compound; system; functional; product-state length of the new C-Al bond [angstrom]
sixfold-coordinated site on the α-AlF₃ (01-12) surface; ligand transfer F* + In(CH3)3 → CH3* + InF(CH3)2, which hands CH3 to a top Al atom (originally bonded to 6 F), surface area of 1.92 nm² per cell; r2SCAN+rVV10; 1.95